{"compound": "nickel carbodiimide (NiCN2)", "space_group": "R-3m", "system": "(0001)-plane biaxial strain: -4.5%, cell clamped out of plane", "method": "MACE-MPA-0 (machine-learned potential)", "highest Γ-point phonon frequency of the simulation cell [1/cm]": 1981, "energy difference ΔE with respect to the unstrained lattice [meV per atom]": 30.20, "direction-averaged in-plane stress σip (positive for tension) [GPa]": -11.89}
{"compound": "Ga2Ge2O7", "space_group": "Fd-3m", "method": "HSE06", "highest Γ-point phonon frequency of the simulation cell [1/cm]": 912.0}